{"formula": "ruthenium boride (Ru2B3)", "sg": "P63/mmc, #194", "case": "+1% (10-10) biaxial strain", "xc": "r2SCAN", "density of states within about 0.2 eV of the Fermi level [states/eV per atom]": 0.202, "energy relative to the unstrained cell [meV/atom]": 3.986, "mean in-plane stress, positive in tension [GPa]": 6.702}